Relaxed structures from a DFT study of these cases:
- MoO2Cl2 adsorbed on a full inhibitor layer of pyridine (bound by pyridine → C5H4N* + ½ H2; 5.2 per nm²) on bare cubic TaN(100), distorted
- the reaction MoO2Cl2 → MoOCl2* + O* at a full inhibitor layer of pyridine (bound by pyridine → C5H4N* + ½ H2; 5.2 per nm²) on bare cubic TaN(100), distorted
- the reaction MoO2Cl2 → MoO2Cl* + Cl* at a full inhibitor layer of pyridine (bound by pyridine → C5H4N* + ½ H2; 5.2 per nm²) on bare cubic TaN(100), distorted
- the reaction [C5H4N]* + MoO2Cl2 → Cl* + [C5H4N]MoO2Cl* at a full inhibitor layer of pyridine (bound by pyridine → C5H4N* + ½ H2; 5.2 per nm²) on bare cubic TaN(100), distorted
- MoO2Cl2 adsorbed on a full inhibitor layer of pyridine (bound by pyridine → C5H4N* + ½ H2; 5.2 per nm²), less one molecule per cell, on bare cubic TaN(100), distorted
- the reaction MoO2Cl2 → MoO2Cl* + Cl* at a full inhibitor layer of pyridine (bound by pyridine → C5H4N* + ½ H2; 5.2 per nm²), less one molecule per cell, on bare cubic TaN(100), distorted

They can include metastable forms and reference structures, such as a clean host or a free molecule. Learned potentials proposed many of the starting structures, and made any amorphous part.

A slab (C35Cl2H28MoN55O2Ta48), relaxed in r2SCAN+rVV10 with the first 32 atoms held:
171
Lattice="12.4087 0 0 0 12.4087 0 0 0 27.5" pbc="T T F"
N 0 0 6
N 3.102 0 6
N 6.204 0 6
N 9.306 0 6
Ta 1.551 1.551 6
Ta 4.653 1.551 6
Ta 7.755 1.551 6
Ta 10.858 1.551 6
N 0 3.102 6
N 3.102 3.102 6
N 6.204 3.102 6
N 9.306 3.102 6
Ta 1.551 4.653 6
Ta 4.653 4.653 6
Ta 7.755 4.653 6
Ta 10.858 4.653 6
N 0 6.204 6
N 3.102 6.204 6
N 6.204 6.204 6
N 9.306 6.204 6
Ta 1.551 7.755 6
Ta 4.653 7.755 6
Ta 7.755 7.755 6
Ta 10.858 7.755 6
N 0 9.306 6
N 3.102 9.306 6
N 6.204 9.306 6
N 9.306 9.306 6
Ta 1.551 10.858 6
Ta 4.653 10.858 6
Ta 7.755 10.858 6
Ta 10.858 10.858 6
Ta 9.147 0.05 8.113
N 4.642 1.368 8.07
N 10.9 1.386 8.092
N 1.563 1.735 8.09
N 7.702 1.731 8.07
Ta 9.467 3.089 8.107
N 1.539 4.459 8.059
N 7.732 4.497 8.095
N 4.648 4.842 8.075
N 10.883 4.803 8.088
Ta 2.927 6.195 8.15
Ta 9.129 6.207 8.101
N 4.649 7.569 8.051
N 10.906 7.568 8.089
N 1.554 7.934 8.092
N 7.726 7.924 8.076
Ta 9.5 9.269 8.113
N 1.543 10.662 8.059
N 7.779 10.697 8.09
N 4.633 11.048 8.087
N 10.848 11.018 8.13
Ta 0.174 0.009 8.245
Ta 3.275 3.104 8.164
Ta 3.271 9.299 8.169
Ta 6.02 9.3 8.214
Ta 2.913 12.405 8.159
Ta 6.31 0.013 8.286
Ta 6.031 3.114 8.262
Ta 12.293 3.088 8.326
Ta 0.179 6.206 8.285
Ta 6.325 6.209 8.287
Ta 12.285 9.301 8.325
N 9.267 3.1 10.227
N 9.348 6.203 10.211
Ta 7.705 10.942 10.163
N 3.165 0.047 10.296
Ta 7.735 1.497 10.32
Ta 10.803 1.584 10.318
Ta 4.674 1.693 10.338
N 3.052 3.132 10.325
Ta 10.901 4.595 10.286
Ta 1.571 4.743 10.322
N 3.174 6.252 10.312
Ta 7.736 7.741 10.308
Ta 10.813 7.79 10.313
N 3.062 9.354 10.326
N 9.284 9.382 10.259
Ta 4.79 10.823 10.333
Ta 10.973 10.772 10.306
Ta 1.552 10.944 10.311
N 9.334 12.339 10.259
Ta 1.427 1.474 10.413
Ta 4.77 4.632 10.385
Ta 7.798 4.695 10.371
Ta 1.442 7.667 10.425
Ta 4.662 7.873 10.384
N 6.336 9.307 10.416
N 6.338 3.11 10.455
N 12.286 6.18 10.49
N 12.29 12.399 10.453
N 6.167 0.035 10.636
N 0.036 3.097 10.649
N 6.19 6.235 10.621
N 0.071 9.27 10.635
N 10.15 4.62 12.334
C 8.549 7.791 12.342
C 8.561 1.404 12.363
N 9.931 1.547 12.389
N 4.629 2.449 12.424
C 8.774 4.655 12.416
N 1.693 5.448 12.403
N 9.922 7.765 12.377
C 4.625 8.712 12.448
N 4.902 10.068 12.424
N 1.683 11.646 12.378
C 1.527 0.607 12.483
C 4.774 3.826 12.453
C 1.515 6.816 12.497
Cl 10.696 10.858 12.954
H 2.137 9.836 13.235
H 2.133 3.659 13.296
H 11.988 4.578 13.258
H 4.298 0.695 13.447
C 10.922 4.595 13.432
C 1.969 10.885 13.44
H 5.624 11.717 13.42
H 6.812 1.105 13.537
H 11.648 1.684 13.518
C 1.891 4.694 13.491
H 11.626 7.684 13.529
H 6.766 7.895 13.494
C 7.844 7.855 13.537
C 5.264 10.705 13.548
C 7.886 1.223 13.564
C 10.573 1.569 13.564
C 4.505 1.751 13.558
C 10.548 7.721 13.559
C 4.913 4.424 13.704
C 8.23 4.619 13.698
H 5.082 5.492 13.744
H 4.119 7.099 13.75
C 4.45 8.127 13.704
C 1.565 1.131 13.776
H 7.156 4.624 13.799
C 1.4 7.339 13.787
H 1.373 2.184 13.924
H 1.192 8.39 13.924
C 10.401 4.577 14.705
C 2.086 11.404 14.716
C 8.552 1.244 14.779
C 9.923 1.441 14.777
C 4.62 2.326 14.812
C 9.019 4.575 14.836
C 1.792 5.195 14.776
C 9.876 7.719 14.766
C 8.493 7.81 14.757
C 5.21 10.113 14.796
C 1.855 0.353 14.887
C 4.862 3.691 14.884
C 1.497 6.545 14.924
C 4.713 8.817 14.881
Mo 11.283 10.755 15.343
H 2.312 10.748 15.545
H 1.94 4.537 15.623
H 11.066 4.555 15.559
H 8.016 1.111 15.711
H 10.495 1.484 15.692
H 4.523 1.708 15.695
H 10.442 7.661 15.683
H 7.935 7.842 15.686
O 12.195 9.349 15.679
H 5.531 10.667 15.668
H 4.989 4.181 15.844
H 8.558 4.549 15.818
H 4.581 8.336 15.844
H 1.876 0.793 15.876
H 1.357 6.991 15.902
O 11.898 12.124 16.146
Cl 9.113 10.624 16.156

A slab (C35Cl2H28MoN55O2Ta48), relaxed in r2SCAN+rVV10 with the first 32 atoms held:
171
Lattice="12.4087 0 0 0 12.4087 0 0 0 27.5" pbc="T T F"
N 0 0 6
N 3.102 0 6
N 6.204 0 6
N 9.306 0 6
Ta 1.551 1.551 6
Ta 4.653 1.551 6
Ta 7.755 1.551 6
Ta 10.858 1.551 6
N 0 3.102 6
N 3.102 3.102 6
N 6.204 3.102 6
N 9.306 3.102 6
Ta 1.551 4.653 6
Ta 4.653 4.653 6
Ta 7.755 4.653 6
Ta 10.858 4.653 6
N 0 6.204 6
N 3.102 6.204 6
N 6.204 6.204 6
N 9.306 6.204 6
Ta 1.551 7.755 6
Ta 4.653 7.755 6
Ta 7.755 7.755 6
Ta 10.858 7.755 6
N 0 9.306 6
N 3.102 9.306 6
N 6.204 9.306 6
N 9.306 9.306 6
Ta 1.551 10.858 6
Ta 4.653 10.858 6
Ta 7.755 10.858 6
Ta 10.858 10.858 6
N 7.686 1.74 8.033
N 4.644 7.58 8.032
Ta 9.115 0.027 8.138
N 4.632 1.376 8.06
N 10.917 1.361 8.066
N 1.553 1.729 8.089
Ta 9.459 3.047 8.112
N 1.54 4.457 8.062
N 7.729 4.485 8.103
N 4.648 4.836 8.086
N 10.84 4.794 8.091
Ta 2.933 6.185 8.136
Ta 9.1 6.209 8.093
N 10.874 7.571 8.076
N 1.561 7.924 8.103
N 7.72 7.933 8.069
Ta 9.457 9.306 8.146
N 1.545 10.65 8.05
N 10.853 11.027 8.082
N 4.636 11.052 8.079
Ta 6.338 0.007 8.186
Ta 3.264 3.099 8.181
Ta 3.277 9.313 8.185
Ta 6.047 9.331 8.233
N 7.759 10.735 8.166
Ta 0.187 12.405 8.226
Ta 2.918 12.401 8.175
Ta 6.018 3.12 8.289
Ta 12.279 3.086 8.299
Ta 0.159 6.201 8.269
Ta 6.326 6.217 8.272
Ta 12.266 9.29 8.28
N 9.271 3.146 10.222
N 9.331 6.197 10.207
N 3.192 0.029 10.319
Ta 7.8 1.519 10.288
Ta 10.831 1.603 10.255
Ta 4.669 1.691 10.31
N 3.043 3.136 10.346
Ta 10.895 4.605 10.282
Ta 1.542 4.752 10.306
N 3.159 6.236 10.304
Ta 4.669 7.808 10.323
Ta 7.735 7.76 10.323
Ta 10.789 7.769 10.297
N 3.031 9.306 10.326
N 9.263 9.403 10.298
Ta 10.949 10.794 10.282
Ta 1.575 10.946 10.296
N 9.305 12.293 10.267
N 12.307 0.002 10.409
Ta 1.471 1.463 10.409
Ta 4.763 4.587 10.419
Ta 7.772 4.705 10.379
Ta 1.415 7.663 10.435
N 6.353 9.34 10.427
Ta 4.749 10.738 10.351
N 6.351 3.092 10.468
N 12.267 6.182 10.489
N 6.232 12.373 10.463
N 0.036 3.089 10.618
N 6.181 6.212 10.609
N 0.053 9.275 10.584
Ta 7.772 10.883 10.835
C 8.637 1.52 12.345
N 10.053 1.604 12.287
N 10.121 4.613 12.337
N 4.625 2.371 12.4
C 8.747 4.705 12.414
N 1.655 5.406 12.381
C 8.547 7.802 12.377
N 9.921 7.769 12.368
C 4.571 8.52 12.375
N 1.638 11.609 12.365
C 1.54 0.573 12.496
C 4.78 3.744 12.492
C 1.476 6.771 12.521
N 4.726 9.889 12.46
O 7.901 10.937 12.656
Cl 10.908 10.877 12.796
H 2.106 3.577 13.181
H 1.85 9.746 13.179
H 4.266 0.571 13.301
H 11.83 1.534 13.278
H 11.946 4.466 13.277
C 10.759 1.445 13.376
C 10.88 4.54 13.441
C 1.865 4.602 13.431
H 4.121 6.743 13.435
H 11.674 7.783 13.431
C 1.711 10.793 13.419
C 4.488 1.61 13.49
C 4.327 7.799 13.536
C 10.601 7.828 13.521
C 8.04 1.497 13.584
H 6.961 1.56 13.649
H 6.816 8.044 13.605
C 7.896 7.974 13.599
C 8.194 4.75 13.693
C 4.789 10.458 13.668
H 5.05 11.502 13.702
C 1.486 1.049 13.811
C 4.924 4.261 13.782
H 7.124 4.847 13.782
C 1.371 7.23 13.84
H 5.097 5.321 13.9
H 1.394 2.112 13.987
H 1.193 8.28 14.024
Mo 8.902 11.588 14.301
C 10.177 1.088 14.61
C 10.349 4.547 14.711
C 1.776 5.044 14.735
C 9.989 7.962 14.748
C 1.632 11.246 14.72
C 8.774 1.297 14.801
C 4.605 2.106 14.775
C 8.969 4.666 14.838
C 8.604 8.064 14.787
C 4.3 8.407 14.782
C 4.574 9.762 14.847
C 1.504 0.205 14.915
C 4.866 3.462 14.917
C 1.479 6.387 14.938
H 10.831 0.949 15.462
H 1.679 10.547 15.544
O 9.777 10.838 15.509
H 4.522 1.435 15.62
H 1.939 4.354 15.554
H 11.006 4.481 15.569
H 10.593 8.033 15.643
Cl 6.918 11.648 15.639
H 4.088 7.834 15.679
H 8.086 8.224 15.726
H 8.331 1.505 15.765
H 8.504 4.703 15.817
H 4.635 10.291 15.786
H 1.436 0.615 15.917
H 5.003 3.899 15.901
H 1.368 6.783 15.942

A slab (C35Cl2H28MoN55O2Ta48), relaxed in r2SCAN+rVV10 with the first 32 atoms held:
171
Lattice="12.4087 0 0 0 12.4087 0 0 0 27.5" pbc="T T F"
N 0 0 6
N 3.102 0 6
N 6.204 0 6
N 9.306 0 6
Ta 1.551 1.551 6
Ta 4.653 1.551 6
Ta 7.755 1.551 6
Ta 10.858 1.551 6
N 0 3.102 6
N 3.102 3.102 6
N 6.204 3.102 6
N 9.306 3.102 6
Ta 1.551 4.653 6
Ta 4.653 4.653 6
Ta 7.755 4.653 6
Ta 10.858 4.653 6
N 0 6.204 6
N 3.102 6.204 6
N 6.204 6.204 6
N 9.306 6.204 6
Ta 1.551 7.755 6
Ta 4.653 7.755 6
Ta 7.755 7.755 6
Ta 10.858 7.755 6
N 0 9.306 6
N 3.102 9.306 6
N 6.204 9.306 6
N 9.306 9.306 6
Ta 1.551 10.858 6
Ta 4.653 10.858 6
Ta 7.755 10.858 6
Ta 10.858 10.858 6
N 7.691 1.741 8.034
Ta 9.118 0.028 8.14
N 4.633 1.366 8.075
N 10.931 1.353 8.063
N 1.545 1.721 8.059
Ta 9.468 3.033 8.12
N 1.558 4.451 8.095
N 7.736 4.475 8.093
N 4.666 4.83 8.053
N 10.837 4.789 8.093
Ta 2.94 6.183 8.136
Ta 9.1 6.204 8.09
N 4.637 7.571 8.058
N 10.876 7.565 8.073
N 1.558 7.916 8.067
N 7.728 7.927 8.08
Ta 9.458 9.3 8.133
N 1.564 10.641 8.072
N 4.662 11.043 8.057
N 10.853 11.021 8.077
Ta 6.356 0.004 8.171
Ta 3.272 3.096 8.189
Ta 3.285 9.312 8.19
Ta 6.05 9.303 8.238
N 7.761 10.727 8.17
Ta 0.196 12.383 8.216
Ta 2.928 12.399 8.179
Ta 6.023 3.104 8.286
Ta 12.284 3.086 8.296
Ta 0.163 6.18 8.269
Ta 6.334 6.21 8.269
Ta 12.276 9.282 8.275
N 9.285 3.145 10.239
N 9.34 6.198 10.201
Ta 7.884 1.543 10.303
Ta 4.784 1.629 10.318
Ta 10.889 1.6 10.253
Ta 10.841 4.607 10.3
Ta 1.448 4.701 10.339
Ta 7.717 4.714 10.339
N 3.176 6.149 10.305
Ta 10.868 7.768 10.273
N 3.04 9.215 10.331
N 9.28 9.391 10.287
Ta 4.636 10.688 10.34
Ta 10.93 10.788 10.261
Ta 1.487 10.885 10.316
N 3.216 12.343 10.33
N 9.324 12.289 10.265
N 12.329 0.016 10.399
Ta 1.611 1.405 10.386
N 3.04 3.043 10.356
Ta 4.643 4.52 10.397
Ta 1.544 7.608 10.401
Ta 4.793 7.774 10.363
Ta 7.814 7.773 10.35
N 6.349 9.354 10.431
N 6.253 12.377 10.443
N 6.358 3.106 10.463
N 12.281 6.196 10.489
N 0.045 3.064 10.608
N 6.19 6.187 10.595
N 0.079 9.243 10.574
Ta 7.737 10.883 10.776
N 10.184 1.551 12.303
N 10.11 7.737 12.329
C 8.763 1.518 12.363
N 4.778 2.314 12.418
N 9.947 4.599 12.379
C 8.572 4.705 12.379
N 1.518 5.394 12.421
C 8.739 7.809 12.402
C 4.772 8.532 12.423
N 4.544 9.897 12.432
N 1.49 11.592 12.393
C 1.702 0.552 12.451
C 4.592 3.686 12.456
C 1.666 6.77 12.47
O 7.856 10.927 12.6
Cl 10.808 10.791 12.761
H 11.967 1.351 13.286
H 11.936 7.653 13.275
H 1.017 9.837 13.34
H 5.181 0.561 13.425
C 10.888 1.304 13.378
H 1.286 3.601 13.383
C 10.869 7.724 13.436
C 4.934 1.608 13.543
H 11.675 4.373 13.467
C 10.602 4.458 13.538
C 1.436 4.661 13.537
C 1.274 10.875 13.5
H 3.999 11.56 13.518
C 8.185 1.518 13.61
C 7.908 4.702 13.604
H 6.83 4.801 13.603
H 5.166 6.837 13.64
C 4.888 7.882 13.647
C 4.265 10.514 13.584
C 1.903 1.089 13.726
H 7.12 1.67 13.691
C 4.413 4.261 13.715
C 1.849 7.328 13.738
C 8.182 7.96 13.672
H 2.208 2.122 13.817
H 4.167 5.312 13.77
H 7.113 8.085 13.756
H 2.072 8.382 13.818
Mo 8.865 11.54 14.234
C 10.287 0.919 14.602
C 10.336 7.81 14.702
C 8.902 1.225 14.814
C 4.844 2.174 14.804
C 9.972 4.419 14.765
C 8.589 4.56 14.8
C 1.507 5.21 14.803
C 8.959 7.953 14.818
C 4.668 8.539 14.85
C 4.291 9.871 14.81
C 1.343 11.416 14.77
C 1.728 0.337 14.883
C 4.533 3.524 14.888
C 1.755 6.574 14.901
H 10.936 0.699 15.439
Cl 6.782 11.668 15.405
O 9.621 10.71 15.472
H 10.99 7.801 15.564
H 1.136 10.796 15.632
H 5.015 1.553 15.674
H 10.563 4.299 15.664
H 1.41 4.573 15.674
H 8.054 4.554 15.745
H 4.071 10.434 15.706
H 8.477 1.435 15.787
H 4.768 8.017 15.796
H 8.497 8.08 15.791
H 1.877 0.791 15.858
H 4.402 4.005 15.852
H 1.877 7.048 15.87

A slab (C35H28N55Ta48), relaxed in r2SCAN+rVV10 with the first 32 atoms held:
166
Lattice="12.4087 0 0 0 12.4087 0 0 0 22.5" pbc="T T F"
N 0 0 6
N 3.102 0 6
N 6.204 0 6
N 9.306 0 6
Ta 1.551 1.551 6
Ta 4.653 1.551 6
Ta 7.755 1.551 6
Ta 10.858 1.551 6
N 0 3.102 6
N 3.102 3.102 6
N 6.204 3.102 6
N 9.306 3.102 6
Ta 1.551 4.653 6
Ta 4.653 4.653 6
Ta 7.755 4.653 6
Ta 10.858 4.653 6
N 0 6.204 6
N 3.102 6.204 6
N 6.204 6.204 6
N 9.306 6.204 6
Ta 1.551 7.755 6
Ta 4.653 7.755 6
Ta 7.755 7.755 6
Ta 10.858 7.755 6
N 0 9.306 6
N 3.102 9.306 6
N 6.204 9.306 6
N 9.306 9.306 6
Ta 1.551 10.858 6
Ta 4.653 10.858 6
Ta 7.755 10.858 6
Ta 10.858 10.858 6
N 4.652 4.845 8.047
Ta 9.128 0.071 8.118
N 4.635 1.371 8.097
N 10.913 1.376 8.083
N 1.542 1.738 8.062
N 7.674 1.738 8.065
Ta 9.455 3.059 8.117
N 1.546 4.464 8.092
N 7.723 4.482 8.077
N 10.858 4.792 8.099
Ta 9.11 6.195 8.097
N 10.894 7.55 8.069
N 4.642 7.578 8.083
N 1.549 7.922 8.06
N 7.732 7.926 8.112
Ta 9.486 9.25 8.118
N 1.567 10.665 8.082
N 7.783 10.705 8.114
N 4.648 11.044 8.07
N 10.832 11.025 8.099
Ta 0.187 0.005 8.233
Ta 2.925 0.014 8.165
Ta 3.267 3.111 8.175
Ta 2.931 6.199 8.154
Ta 3.277 9.306 8.153
Ta 6.312 0.011 8.286
Ta 6.016 3.106 8.266
Ta 12.282 3.093 8.324
Ta 0.167 6.188 8.287
Ta 6.326 6.209 8.278
Ta 6.036 9.293 8.258
Ta 12.296 9.283 8.258
N 9.26 3.115 10.246
N 9.338 6.233 10.216
Ta 10.936 10.808 10.16
Ta 7.678 10.945 10.189
Ta 7.797 1.515 10.347
Ta 10.837 1.607 10.294
N 3.033 3.042 10.334
Ta 10.839 4.631 10.305
Ta 1.451 4.693 10.347
Ta 7.73 4.716 10.327
N 3.169 6.17 10.316
Ta 10.854 7.816 10.271
N 3.045 9.249 10.304
N 9.302 9.407 10.282
Ta 4.654 10.74 10.332
Ta 1.439 10.895 10.324
N 9.342 12.324 10.272
N 3.164 12.354 10.322
N 12.277 0.016 10.449
Ta 1.55 1.403 10.405
Ta 4.778 1.635 10.36
Ta 4.634 4.561 10.375
Ta 1.549 7.609 10.404
Ta 4.794 7.823 10.408
Ta 7.796 7.774 10.369
N 6.332 3.129 10.45
N 12.276 6.21 10.494
N 6.341 9.347 10.496
N 6.166 0.003 10.63
N 0.019 3.075 10.638
N 6.183 6.213 10.611
N 0.038 9.273 10.604
N 10.118 7.895 12.346
C 8.703 1.334 12.402
N 10.073 1.503 12.364
N 4.769 2.396 12.446
C 4.591 3.77 12.438
C 8.58 4.712 12.376
N 9.958 4.669 12.372
N 1.524 5.404 12.429
C 8.74 7.924 12.415
N 4.538 9.999 12.425
N 1.389 11.588 12.407
C 1.635 0.545 12.47
C 1.656 6.784 12.471
C 4.741 8.63 12.472
H 11.892 1.501 13.33
H 11.947 8.007 13.278
H 0.825 9.85 13.341
H 1.315 3.615 13.407
H 11.707 4.649 13.45
C 10.879 8.089 13.433
H 3.989 11.715 13.416
H 5.119 0.681 13.513
C 10.829 1.335 13.459
C 10.632 4.658 13.529
C 4.298 10.688 13.549
C 1.118 10.878 13.51
C 8.155 0.922 13.619
C 4.93 1.741 13.6
C 1.46 4.678 13.552
H 6.844 4.73 13.611
C 7.926 4.706 13.607
H 7.093 0.739 13.67
C 4.433 4.396 13.675
H 4.184 5.448 13.684
C 1.835 7.353 13.736
C 4.876 8.05 13.734
C 8.181 8.219 13.659
H 7.106 8.28 13.738
C 1.847 1.069 13.751
H 2.18 2.093 13.848
H 5.125 6.999 13.789
H 2.042 8.413 13.805
C 10.303 0.949 14.676
C 10.345 8.371 14.674
C 8.934 0.721 14.75
C 4.87 2.354 14.837
C 8.624 4.675 14.803
C 10.014 4.66 14.763
C 1.535 5.235 14.814
C 8.962 8.451 14.783
C 4.388 10.127 14.809
C 1.2 11.414 14.781
C 1.641 0.32 14.904
C 4.57 3.711 14.875
C 1.76 6.606 14.904
C 4.734 8.782 14.905
H 10.96 0.814 15.526
H 11.003 8.527 15.52
H 0.963 10.801 15.642
H 8.479 0.383 15.675
H 5.026 1.769 15.735
H 1.453 4.602 15.688
H 10.619 4.648 15.662
H 8.493 8.69 15.732
H 4.186 10.736 15.681
H 4.455 4.231 15.821
H 8.095 4.672 15.751
H 1.8 0.765 15.881
H 1.879 7.086 15.87
H 4.86 8.307 15.872

A slab (C35Cl2H28MoN55O2Ta48), relaxed in r2SCAN+rVV10 with the first 32 atoms held:
171
Lattice="12.4087 0 0 0 12.4087 0 0 0 27.5" pbc="T T F"
N 0 0 6
N 3.102 0 6
N 6.204 0 6
N 9.306 0 6
Ta 1.551 1.551 6
Ta 4.653 1.551 6
Ta 7.755 1.551 6
Ta 10.858 1.551 6
N 0 3.102 6
N 3.102 3.102 6
N 6.204 3.102 6
N 9.306 3.102 6
Ta 1.551 4.653 6
Ta 4.653 4.653 6
Ta 7.755 4.653 6
Ta 10.858 4.653 6
N 0 6.204 6
N 3.102 6.204 6
N 6.204 6.204 6
N 9.306 6.204 6
Ta 1.551 7.755 6
Ta 4.653 7.755 6
Ta 7.755 7.755 6
Ta 10.858 7.755 6
N 0 9.306 6
N 3.102 9.306 6
N 6.204 9.306 6
N 9.306 9.306 6
Ta 1.551 10.858 6
Ta 4.653 10.858 6
Ta 7.755 10.858 6
Ta 10.858 10.858 6
N 1.54 4.477 8.047
N 4.641 4.841 8.045
N 4.686 7.564 8.045
Ta 2.916 0.014 8.149
Ta 9.139 0.039 8.126
N 4.647 1.372 8.093
N 10.92 1.372 8.082
N 1.551 1.745 8.086
N 7.676 1.706 8.074
Ta 9.454 3.043 8.116
N 7.736 4.446 8.065
N 10.865 4.788 8.098
Ta 9.1 6.186 8.134
N 10.864 7.571 8.053
N 1.542 7.939 8.081
N 7.743 7.894 8.119
Ta 9.447 9.279 8.134
N 1.567 10.649 8.052
N 7.765 10.72 8.104
N 4.623 11.046 8.062
N 10.845 11.022 8.091
Ta 3.272 3.113 8.176
Ta 2.937 6.219 8.167
Ta 6.372 6.189 8.167
Ta 3.285 9.277 8.19
Ta 6.05 9.313 8.165
Ta 0.178 12.404 8.217
Ta 6.02 3.108 8.291
Ta 12.273 3.092 8.318
Ta 0.17 6.204 8.261
Ta 12.26 9.304 8.273
Ta 6.315 12.397 8.32
N 9.264 3.099 10.245
N 9.312 6.293 10.25
N 3.153 0.026 10.31
Ta 7.741 1.459 10.347
Ta 10.787 1.629 10.302
N 3.033 3.087 10.345
Ta 4.722 4.602 10.336
Ta 1.559 4.69 10.284
Ta 10.885 4.668 10.292
N 3.202 6.208 10.343
Ta 4.608 7.903 10.35
Ta 10.856 7.867 10.272
N 6.304 9.202 10.303
N 3.019 9.343 10.314
N 9.229 9.256 10.291
Ta 1.508 10.894 10.287
Ta 4.74 10.852 10.295
Ta 10.953 10.872 10.341
N 9.334 12.334 10.252
N 12.305 0.028 10.41
Ta 1.466 1.421 10.419
Ta 4.681 1.685 10.365
Ta 7.828 4.666 10.355
N 6.242 6.238 10.418
Ta 1.498 7.582 10.442
Ta 7.679 10.823 10.396
N 6.344 3.099 10.464
N 12.298 6.193 10.475
N 0.099 9.257 10.545
N 6.142 0.054 10.634
N 0.02 3.094 10.615
Ta 7.82 7.652 11.044
N 10.119 4.73 12.341
O 7.778 10.672 12.338
C 8.588 1.379 12.393
N 9.947 1.6 12.381
C 4.749 3.883 12.417
C 8.744 4.634 12.401
N 1.662 5.266 12.358
N 10.549 7.984 12.388
C 4.468 8.771 12.411
N 4.727 10.118 12.351
N 1.61 11.542 12.357
C 1.508 0.503 12.509
N 4.61 2.506 12.462
C 1.583 6.63 12.541
C 9.208 7.752 12.718
O 6.769 7.915 12.692
Cl 10.83 11.005 12.723
H 12.397 8.606 12.917
H 1.927 3.366 13.058
H 1.84 9.666 13.138
H 11.918 4.96 13.311
C 11.437 8.314 13.304
H 5.333 11.837 13.299
H 11.7 1.789 13.427
C 1.785 4.393 13.365
C 1.688 10.706 13.397
C 10.644 1.581 13.521
C 10.86 4.803 13.457
Mo 7.729 9.269 13.546
C 4.975 10.833 13.468
H 4.242 0.831 13.604
H 6.921 0.877 13.625
C 7.985 1.072 13.61
C 4.469 1.886 13.641
C 4.893 4.562 13.628
H 5.093 5.627 13.592
H 7.123 4.258 13.734
C 8.186 4.426 13.664
C 4.282 8.222 13.687
C 1.436 0.95 13.835
H 4.053 7.172 13.763
C 1.581 7.035 13.884
H 1.331 2.005 14.04
C 8.944 7.568 14.137
H 1.552 8.086 14.126
H 8.097 6.961 14.457
C 10.075 1.277 14.742
C 10.322 4.66 14.716
C 1.743 4.78 14.687
C 11.183 8.281 14.68
C 4.823 10.308 14.73
C 1.614 11.134 14.705
C 8.719 0.995 14.785
C 4.832 3.905 14.848
C 8.956 4.416 14.814
C 4.431 8.971 14.838
C 1.466 0.087 14.923
C 4.575 2.539 14.856
C 1.627 6.14 14.944
C 9.959 7.834 15.085
H 11.955 8.57 15.38
H 1.825 4.044 15.476
H 1.682 10.423 15.518
H 10.695 1.244 15.629
H 10.968 4.711 15.584
H 5.044 10.912 15.599
H 8.24 0.713 15.715
H 4.463 1.977 15.775
H 8.493 4.234 15.779
H 4.962 4.451 15.777
H 4.297 8.516 15.814
Cl 7.873 10.028 15.782
H 1.389 0.48 15.931
H 1.593 6.508 15.965
H 9.734 7.695 16.137
